Simulation summary

Calculations on Ga$_4$Bi$_3$As in P-43m, no. 215 with HSE06 with spin-orbit coupling yield a separation of the Weyl points nearest the Fermi level by HSE06 of 0.00 Å⁻¹ and a log10 of the conduction electrons per cm³ at 300 K by HSE06 of 20.0.
With HSE06 with spin-orbit coupling, we obtain for BiSbTe$_3$ in R3m, no. 160 a separation of the Weyl points nearest the Fermi level by HSE06 of 0.00 Å⁻¹ and a log10 of the conduction electrons per cm³ at 300 K by HSE06 of 17.9.